crystal & symmetry & theory & result \\
\hline
BaSrBi4 & Pm & r2SCAN+rVV10 & density of states at the Fermi level with spin-orbit coupling 0.23 per eV per atom \\
Ba2Au3ZnGe4 & P-4m2 & r2SCAN & density of states at the Fermi level with spin-orbit coupling 0.38 per eV per atom \\
Hf3Mn2Co & Pmmm & r2SCAN & density of states at the Fermi level with spin-orbit coupling 0.61 per eV per atom; cohesive energy Ec including the spin-orbit interaction 5.01 eV atom⁻¹ \\
La5PtSb2 & Pbam & r2SCAN+rVV10 & density of states at the Fermi level with spin-orbit coupling 0.72 per eV per atom \\
La3RhIrPtSn3 & P-6 & r2SCAN & density of states at the Fermi level with spin-orbit coupling 0.51 per eV per atom \\
MgHfNb2N4 & P2/m & r2SCAN & density of states at the Fermi level with spin-orbit coupling 0.34 per eV per atom; cohesive energy Ec including the spin-orbit interaction 6.37 eV atom⁻¹ \\
Ta3Ga & Cmcm & r2SCAN & density of states at the Fermi level with spin-orbit coupling 0.41 per eV per atom \\
Ta2Nb2Ru & I4/mmm & r2SCAN & density of states at the Fermi level with spin-orbit coupling 0.57 per eV per atom; cohesive energy Ec including the spin-orbit interaction 7.03 eV atom⁻¹ \\
Mg8Au2Sn & Cm & r2SCAN & density of states at the Fermi level with spin-orbit coupling 0.28 per eV per atom \\
Gd2Au2Sn & P4/mbm & r2SCAN & density of states at the Fermi level with spin-orbit coupling 0.39 per eV per atom \\
V2Pt9Al & P4/mmm & r2SCAN & density of states at the Fermi level with spin-orbit coupling 0.61 per eV per atom; cohesive energy Ec including the spin-orbit interaction 5.51 eV atom⁻¹ \\
V2Pd6Au & C2/m & r2SCAN & density of states at the Fermi level with spin-orbit coupling 0.68 per eV per atom \\
MoPt7 & I4/mmm & r2SCAN & density of states at the Fermi level with spin-orbit coupling 1.16 per eV per atom \\
NaNp2S3 & Immm & r2SCAN & density of states at the Fermi level with spin-orbit coupling 0.71 per eV per atom \\
La6Co2Pt & P-31m & r2SCAN+rVV10 & density of states at the Fermi level with spin-orbit coupling 0.92 per eV per atom; cohesive energy Ec including the spin-orbit interaction 4.66 eV atom⁻¹ \\
Pt2MnAl & I4/mmm & r2SCAN & density of states at the Fermi level with spin-orbit coupling 0.27 per eV per atom; cohesive energy Ec including the spin-orbit interaction 5.13 eV atom⁻¹ \\
LaAu2Al2 & I4/mmm & r2SCAN & density of states at the Fermi level with spin-orbit coupling 0.45 per eV per atom \\
Ag5AuTe6 & C2/m & r2SCAN+rVV10 & density of states at the Fermi level with spin-orbit coupling 0.47 per eV per atom \\
TaVPd4 & C2/m & r2SCAN & density of states at the Fermi level with spin-orbit coupling 0.44 per eV per atom \\
K3Pa3PuTe8 & R-3m & r2SCAN+rVV10 & density of states at the Fermi level with spin-orbit coupling 0.84 per eV per atom \\
PdAu8Al2 & C2/m & r2SCAN & density of states at the Fermi level with spin-orbit coupling 0.30 per eV per atom \\
LaAuZnAl2 & I-4m2 & r2SCAN & density of states at the Fermi level with spin-orbit coupling 0.36 per eV per atom \\
Nb4RhPt3 & C2/m & r2SCAN & density of states at the Fermi level with spin-orbit coupling 0.57 per eV per atom; cohesive energy Ec including the spin-orbit interaction 6.42 eV atom⁻¹ \\
Hf2FeCoIr2Ga2 & P-4m2 & r2SCAN & density of states at the Fermi level with spin-orbit coupling 0.32 per eV per atom \\
ThRu2 & Fd-3m & r2SCAN & density of states at the Fermi level with spin-orbit coupling 1.09 per eV per atom \\
MgIr2Ga & P4/mmm & r2SCAN & density of states at the Fermi level with spin-orbit coupling 0.27 per eV per atom \\
HgInVI6 & P312 & r2SCAN+U+rVV10 & density of states at the Fermi level with spin-orbit coupling 0.43 per eV per atom \\
CaSn3S4 & Cmmm & r2SCAN & density of states at the Fermi level with spin-orbit coupling 0.003 per eV per atom \\
Ag4Au4In3 & Immm & r2SCAN & density of states at the Fermi level with spin-orbit coupling 0.30 per eV per atom \\
CeAuPb & P63/mmc & r2SCAN & density of states at the Fermi level with spin-orbit coupling 0.28 per eV per atom \\
MnNi6Pt12 & R-3 & r2SCAN & density of states at the Fermi level with spin-orbit coupling 1.05 per eV per atom; cohesive energy Ec including the spin-orbit interaction 5.01 eV atom⁻¹ \\
Rh3PtSn4 & Pm & r2SCAN & density of states at the Fermi level with spin-orbit coupling 0.38 per eV per atom \\